First-principles data

Calculations on a (001)-oriented surface of orthorhombic bismuth gallium oxide BiGaO₃ in No. 62 (10.8 Å thick film) with HSE06 (remark: doubtful: the cells may differ in a second way, such as a distortion that only some of them made, so their differences needn't come from the stated change) yield an electron affinity of 1.80 eV.
With r²SCAN, we obtain for a sheet of InGeTe3 in P-31m (4 layers) an electron affinity of 4.58 eV.